Calculated properties

Q: What does DFT-r2SCAN give for Na2Cr2TiS6 (C2/m)?
A: The mean atoms-in-molecules (AIM) basin volume for Na is 9.2 Å3, the mean atoms-in-molecules (AIM) basin volume for Cr is 9.6 Å3, the mean atoms-in-molecules (AIM) basin volume for Ti is 8.8 Å3 and the mean atoms-in-molecules (AIM) basin volume for S is 27.5 Å3.

Task: estimate the DFT-r2SCAN result for Ti4PtZn3 (Pmma).
Answer: titanium 3d density of states at the Fermi energy per eV per titanium atom 0.91, platinum 5d density of states at the Fermi energy per eV per platinum atom 0.31 and zinc 3d density of states at the Fermi energy per eV per zinc atom 0.017

Task: estimate the DFT-r2SCAN result for ScZrNiIr (F-43m).
Answer: unscreened Drude plasma frequency ħω_p 3.59 eV, lowest plasmon frequency 13.42 eV, LSPR quality factor −ε′/ε″ (λ = 633 nm) 0.11, solar absorptance of an opaque sample 44 %, T_lum (film thickness 10 nm) 40 % and average interband contribution to Im(ε) in the 800–2500 nm range 41

Task: estimate the r²SCAN+rVV10 shifted to the HSE06 gap result for Ba2SrCaSb2O (Immm).
Answer: index of refraction for a-polarized light (589 nm) 3.03, index of refraction for b-polarized light (589 nm) 3.16 and refractive index n in the crystallographic c direction at λ = 589 nm 3.17